Nb2Zn3Ga intermetallic (space group R-3m), Zr dopant on a Nb site (Zr_Nb), 1 in 8 by PET-OMat-S (machine-learned potential) → substitution energy -0.5 eV
MgPt3O6 (space group Cmmm), Ca substituting for Mg, 1 in 6 by DFT (PBEsol) → substitution energy -0.9 eV
wolframite-type MgWO4 (space group P2/c), V substituting for Mg, 1 in 4 by DFT (PBEsol) → substitution energy 2.1 eV
BaP3 (space group C2/m), Sb substituting for P (3-fold site), 1 in 24 by MACE-MPA-0 (machine-learned potential) → substitution energy 0.7 eV
PuIr2 intermetallic (space group Fd-3m), Zr dopant on a Pu site (Zr_Pu), 1 in 8 by PET-OMat-S (machine-learned potential) → substitution energy 0.6 eV
Y4C2Te (space group P21/m), P substituting for Te, 1 in 4 by DFT (PBEsol) → substitution energy -0.2 eV
Ta4WSe10 (tantalum tungsten selenide), Bi dopant on a Ta site (Bi_Ta) (site 4 of 4) in a sheet, 1 in 8 by r2SCAN meta-GGA → substitution energy 3.4 eV
rock-salt InP (space group Fm-3m), W substituting for In, 1 in 16 by r2SCAN meta-GGA → substitution energy 0.7 eV
Pd7SnP2Te2 (space group I4/mmm), As dopant on a Te site (As_Te), 1 in 4 by MACE-MPA-0 (machine-learned potential) → substitution energy 0.7 eV
Ag2BiInS4 (space group Pmn21), Si substituting for In, 1 in 4 by DFT (PBEsol) → substitution energy 0.0 eV
Ca2AgZn2P3 (calcium silver zinc phosphide) (space group P6_3/mmc), S dopant on a P site (S_P) (4-fold site), 1 in 18 by r2SCAN+D3(BJ) → substitution energy -0.3 eV
Ba5Ta4O15 (barium tantalum oxide) (space group P-3m1), Cd dopant on a Ta site (Cd_Ta) (3-fold site), 1 in 4 by MACE-MPA-0+D3(BJ) (machine-learned potential) → substitution energy 10.7 eV
Fe4Al3Ge (iron aluminum germanide) (space group P4/mmm), Zn dopant on an Al site (Zn_Al) (site 2 of 2), 1 in 12 by r2SCAN meta-GGA (remark: doubtful: the cells may be in different spin or electronic states, so their differences needn't come from the stated change) → substitution energy 0.4 eV
CaZnIn intermetallic (space group P31m), Ga dopant on a Zn site (Ga_Zn), 1 in 9 by r2SCAN+rVV10 → substitution energy -0.4 eV
orthorhombic-II HfO2, W dopant on a Hf site (W_Hf), 1 in 8 by HSE06 hybrid DFT (remark: doubtful: it includes the strain energy of another functional's geometry) → substitution energy 6.5 eV
Ti4CuGaN2 (titanium copper gallium nitride) (space group P-6m2), Mn dopant on a Cu site (Mn_Cu), 1 in 4 by optB86b-vdW (remark: doubtful: it includes the strain energy of another functional's geometry) → substitution energy 0.5 eV
IrGe4 (iridium germanide) (space group P3_121), In dopant on a Ge site (In_Ge) (site 2 of 3), 1 in 24 by HSE06 hybrid DFT → substitution energy 0.4 eV
double perovskite Cs2NaYbCl6, Ca dopant on a Na site (Ca_Na), 1 in 4 by r2SCAN meta-GGA → substitution energy 1.1 eV
Y2IrPd3Ga4 intermetallic (space group P-4m2), Pt dopant on an Ir site (Pt_Ir), 1 in 4 by DFT-LDA (remark: doubtful: it includes the strain energy of another functional's geometry) → substitution energy -0.6 eV
In4Al3P6As (space group R3m), Sn dopant on an In site (Sn_In) (site 1 of 4), 1 in 12 by r2SCAN meta-GGA → substitution energy 1.6 eV
Cs2AgBiBr6 (space group Fm-3m), Mg substituting for Bi, 1 in 4 by BLYP+D3 (remark: doubtful: it includes the strain energy of another functional's geometry) → substitution energy -1.1 eV
ScHfZr2 (space group Pnma), Ta substituting for Zr (site 2 of 2), 1 in 16 by HSE06 hybrid DFT → substitution energy 0.6 eV
MgPd4Sn2 intermetallic (space group R-3m), Ni dopant on a Pd site (Ni_Pd) (5-fold site), 1 in 16 by r2SCAN meta-GGA → substitution energy 1.0 eV
TiMn3Ir2Al2 intermetallic (space group P-4m2), W dopant on a Ti site (W_Ti), 1 in 4 by DFT (PBEsol) (remark: doubtful) → substitution energy 1.4 eV